Simulation summary

Q: What does HSE06 + SOC give for hole carriers in cubic LuN (lutetium nitride) (space group Fm-3m, cubic)?
A: The Seebeck coefficient at 300 K (doping 1e+18 per cm³) is 448 μV/K, the Seebeck coefficient at 300 K (doping 1e+19 per cm³) is 255 μV/K, the Seebeck coefficient at 300 K (doping 1e+20 per cm³) is 104 μV/K and the Seebeck coefficient at 300 K (doping 1e+21 per cm³) is 35 μV/K.

Q: What does HSE06 give for triclinic CdAg2F6 (space group P-1, triclinic)?
A: The sizes of the largest moments within atomic spheres (Ag) is 0.62 μB and the sizes of the largest moments within atomic spheres (F) is 0.11 μB.

Q: What does r2SCAN+rVV10 give for trigonal Ti2PtTe6 (space group P-31m, trigonal)?
A: The field gradient Vzz (Pt) is -3.25 ×10²¹ V/m² and the field gradient's asymmetry (Pt) is 0.00.

Task: estimate the r2SCAN+rVV10 shifted to the HSE06 gap result for C12H12FeO6 (space group P21/c).
Answer: direct absorption at 589 nm 9.4 per μm and efficiency of an ideal solar cell 0.5 μm thick by direct absorption 23.4 %